Computed values

NiAl(110) surface carrying 1.1 F atoms per nm² on its terrace, etch step *AlF2 + *F → AlF3(g) (the Al is an adatom, and takes F from the terrace), A = 0.92 nm² per surface cell | rev-vdW-DF2//r2SCAN+rVV10 (remark: not checked against measurements; another form of the site takes a further ligand with no barrier) | activation energy barrier 0.02 eV | reverse activation barrier relative to the adsorbed products 0.22 eV | overall energy barrier, desorption included (largest energy rise from any state to any later state) 1.31 eV